Computed values

1. amorphous SiO2, one CO molecule, at one cell's lowest site, centred 3.05 Å from the nearest atom of the undisturbed glass, closest contact C to O 2.99 Å, at rest: r2SCAN+rVV10 (remark: a learned potential made the glass) highest harmonic vibrational wavenumber of the guest in the rigid glass 2160 cm⁻¹, guest harm. vib. freq. (2nd highest, glass fixed) 150 cm⁻¹, harmonic vibrational frequency of the guest's 3rd highest mode with the glass atoms frozen 140 cm⁻¹, 4th highest harmonic frequency of the guest (host atoms fixed) 120 cm⁻¹, 5th highest harmonic frequency of the guest (host atoms fixed) 70 cm⁻¹, 6th highest harmonic frequency of the guest (host atoms fixed) 50 cm⁻¹